First-principles data

* HfZr3Pb2As2 (P-3m1), P-3m1 chemical order, 0% hetero-pairs: hybrid DFT (HSE06) (remark: doubtful: it includes the strain energy of another functional's geometry) energy relative to the ordered P3m1 structure 1.192 meV atom⁻¹
* Ti3VAl2N2 (P-3m1), P-3m1 chemical order, 17% hetero-pairs: rSCAN (remark: doubtful: it includes the strain energy of another functional's geometry) energy relative to the ordered P3m1 structure 0.329 meV atom⁻¹
* Nb3TiSi2Sn2 (P-3m1), P-3m1 chemical order, 20% hetero-pairs: optB88-vdW (remark: doubtful: it includes the strain energy of another functional's geometry) energy relative to the ordered P3m1 structure 0.990 meV atom⁻¹
* BaSrZn6In (P-3m1), P-3m1 chemical order, 0% hetero-pairs: hybrid DFT (HSE06) (remark: doubtful: it includes the strain energy of another functional's geometry) energy relative to the ordered P3m1 structure -3.315 meV atom⁻¹
* ordered GaSb0.5As0.5 (Pmn21): MS-PBEl (remark: doubtful: it includes the strain energy of another functional's geometry) energy relative to the ordered P3m1 structure -8.994 meV atom⁻¹
* Mg2HgCdSe4 (P31m): hybrid DFT (HSE06) energy relative to the ordered P3m1 structure 0.346 meV atom⁻¹
* ordered PbSe0.8Te0.2 (P-6m2): DFT (r2SCAN) (remark: doubtful: it includes the strain energy of another functional's geometry) energy relative to the ordered P3m1 structure -0.465 meV atom⁻¹
* Mg4BC (P-3m1), P-3m1 order with 100% unlike pairs: HSE12s (remark: doubtful: it includes the strain energy of another functional's geometry) energy relative to the ordered P3m1 structure -0.183 meV atom⁻¹
* ZrTiVN3 (P-3m1), P-3m1 chemical order, 0% hetero-pairs: optB86b-vdW (remark: doubtful: it includes the strain energy of another functional's geometry) energy relative to the ordered P3m1 structure 5.629 meV atom⁻¹
* Zr3NbGa2C2 (P-6m2): OFR2 (remark: doubtful: it includes the strain energy of another functional's geometry) energy relative to the ordered P3m1 structure 0.254 meV atom⁻¹
* Ta3MoN2 (P-3m1), P-3m1 chemical order, 25% hetero-pairs: vdW-DF-cx (remark: doubtful: it includes the strain energy of another functional's geometry) energy relative to the ordered P3m1 structure 0.783 meV atom⁻¹
* TiAlN2 (Cm): r2SCAN+rVV10 (remark: doubtful: it includes the strain energy of another functional's geometry) energy relative to the ordered P3m1 structure -84.58 meV atom⁻¹
* Hf3TiBi2As2 (P-6m2): vdW-DF3-opt1 (remark: doubtful: it includes the strain energy of another functional's geometry) energy relative to the ordered P3m1 structure 1.802 meV atom⁻¹
* Hf3NbC2Si2 (P-6m2): DFT (LDA) (remark: doubtful: it includes the strain energy of another functional's geometry) energy relative to the ordered P3m1 structure -1.857 meV atom⁻¹
* ScHf3C2Te2 (P-6m2): MS2 (remark: doubtful: it includes the strain energy of another functional's geometry) energy relative to the ordered P3m1 structure -0.711 meV atom⁻¹
* Zr3NbAl2C2 (P-3m1), P-3m1 chemical order, 0% hetero-pairs: WC (remark: doubtful: it includes the strain energy of another functional's geometry) energy relative to the ordered P3m1 structure 9.870 meV atom⁻¹